1. In solute at the Σ9(221)[1$\bar{1}$0] STGB in fcc Cu, one segregated atom for every 0.77 nm² of boundary: r2SCAN (remark: this method missed its lab check) segregation energy at the most stable site, relative to a substitutional site in bulk Cu (negative = favorable segregation) -0.33 eV